Relaxed structures from a DFT study of CH3Br adsorbed on Si-terminated HfSi(210) (axes b < c < a)

They can include metastable forms and reference structures, such as a clean host or a free molecule. Learned potentials proposed many of the starting structures, and made any amorphous part.

A slab (BrCH3Hf24Si24), relaxed in rev-vdW-DF2 with the first 20 atoms held:
53
Lattice="11.48 0 0 -4.7718 9.3161 0 0 0 22.5" pbc="T T F"
Si 0.788 1.233 6
Si 4.815 4.577 6
Si -1.598 5.891 6
Si 2.429 9.235 6
Hf 9.566 1.217 6.156
Hf 3.223 2.393 6.156
Hf 7.18 5.875 6.156
Hf 0.837 7.051 6.156
Hf 6.514 2.595 6.669
Hf 0.172 3.771 6.669
Hf 4.129 7.253 6.669
Hf -2.214 8.428 6.669
Si 4.923 0.411 6.825
Si 8.95 3.754 6.825
Si 2.537 5.069 6.825
Si 6.564 8.412 6.825
Si 2.329 3.303 8.543
Si 7.395 4.618 8.543
Si -0.057 7.961 8.543
Si 5.009 9.276 8.543
Hf 2.3 9.274 8.745
Hf 0.739 1.109 8.761
Hf 4.686 4.615 8.76
Hf -1.649 5.768 8.763
Hf 4.035 1.339 9.243
Hf 1.641 5.999 9.239
Hf 9.174 2.483 9.25
Si 0.077 3.759 9.349
Hf 6.791 7.143 9.254
Si 6.451 2.53 9.38
Si 4.065 7.189 9.356
Si -2.309 8.416 9.35
Hf 2.237 3.341 11.18
Hf 7.364 4.536 11.19
Hf -0.154 7.991 11.177
Hf 4.983 9.19 11.184
Si 2.557 7.982 11.321
Si -0.147 2.08 11.35
Si 4.947 3.325 11.351
Si -2.539 6.734 11.363
Hf 1.583 0.085 11.625
Hf -0.793 4.751 11.625
Hf 4.353 5.903 11.623
Hf 6.743 1.239 11.713
Si 3.962 1.198 12.049
Si 9.05 2.563 12.045
Si 1.607 5.857 12.06
Si 6.645 7.207 12.073
Br 6.429 0.919 14.459
H 3.956 9.297 14.918
H 8.725 1.786 15.07
C 8.22 0.854 15.337
H 8.032 0.76 16.41

A slab (BrCH3Hf24Si24), relaxed in rev-vdW-DF2 with the first 20 atoms held:
53
Lattice="11.48 0 0 -4.7718 9.3161 0 0 0 22.5" pbc="T T F"
Si 0.788 1.233 6
Si 4.815 4.577 6
Si -1.598 5.891 6
Si 2.429 9.235 6
Hf 9.566 1.217 6.156
Hf 3.223 2.393 6.156
Hf 7.18 5.875 6.156
Hf 0.837 7.051 6.156
Hf 6.514 2.595 6.669
Hf 0.172 3.771 6.669
Hf 4.129 7.253 6.669
Hf -2.214 8.428 6.669
Si 4.923 0.411 6.825
Si 8.95 3.754 6.825
Si 2.537 5.069 6.825
Si 6.564 8.412 6.825
Si 2.329 3.303 8.543
Si 7.395 4.618 8.543
Si -0.057 7.961 8.543
Si 5.009 9.276 8.543
Hf 4.686 4.616 8.746
Hf 0.738 1.109 8.764
Hf -1.648 5.767 8.761
Hf 2.3 9.272 8.759
Hf 4.028 1.341 9.243
Hf 1.647 5.997 9.24
Hf 9.177 2.485 9.254
Si 0.077 3.759 9.348
Hf 6.788 7.141 9.252
Si 6.451 2.53 9.355
Si 4.065 7.186 9.378
Si -2.309 8.417 9.351
Hf 2.235 3.336 11.175
Hf 7.375 4.532 11.183
Hf -0.147 7.997 11.18
Hf 4.98 9.196 11.19
Si 4.945 3.325 11.324
Si -0.149 2.078 11.363
Si -2.532 6.739 11.353
Si 2.564 7.98 11.355
Hf 1.596 0.094 11.626
Hf 6.742 1.246 11.621
Hf -0.8 4.745 11.622
Hf 4.363 5.897 11.715
Si 1.583 5.853 12.04
Si 3.996 1.197 12.064
Si 9.035 2.547 12.071
Si 6.666 7.227 12.053
Br 4.652 5.655 14.496
H 3.324 3.527 14.702
H 2.265 4.976 14.958
C 3.21 4.489 15.211
H 3.38 4.419 16.289

A slab (BrCH3Hf24Si24), relaxed in rev-vdW-DF2 with the first 20 atoms held:
53
Lattice="11.48 0 0 -4.7718 9.3161 0 0 0 22.5" pbc="T T F"
Si 0.788 1.233 6
Si 4.815 4.577 6
Si -1.598 5.891 6
Si 2.429 9.235 6
Hf 9.566 1.217 6.156
Hf 3.223 2.393 6.156
Hf 7.18 5.875 6.156
Hf 0.837 7.051 6.156
Hf 6.514 2.595 6.669
Hf 0.172 3.771 6.669
Hf 4.129 7.253 6.669
Hf -2.214 8.428 6.669
Si 4.923 0.411 6.825
Si 8.95 3.754 6.825
Si 2.537 5.069 6.825
Si 6.564 8.412 6.825
Si 2.329 3.303 8.543
Si 7.395 4.618 8.543
Si -0.057 7.961 8.543
Si 5.009 9.276 8.543
Hf 4.686 4.616 8.746
Hf 0.738 1.109 8.764
Hf -1.648 5.767 8.761
Hf 2.3 9.272 8.759
Hf 4.028 1.341 9.243
Hf 1.647 5.997 9.24
Hf 9.177 2.485 9.254
Si 0.077 3.759 9.348
Hf 6.788 7.141 9.252
Si 6.451 2.53 9.355
Si 4.065 7.186 9.379
Si -2.309 8.417 9.351
Hf 2.235 3.336 11.175
Hf 7.375 4.532 11.183
Hf -0.147 7.997 11.18
Hf 4.98 9.196 11.19
Si 4.945 3.325 11.323
Si -0.149 2.078 11.363
Si -2.531 6.739 11.353
Si 2.565 7.98 11.356
Hf 1.596 0.094 11.626
Hf 6.742 1.246 11.622
Hf -0.799 4.745 11.622
Hf 4.363 5.897 11.715
Si 1.583 5.853 12.041
Si 3.996 1.196 12.064
Si 9.035 2.547 12.071
Si 6.667 7.227 12.053
Br 4.66 5.656 14.496
H 3.319 3.535 14.704
H 2.273 4.989 14.98
C 3.217 4.495 15.22
H 3.399 4.417 16.295
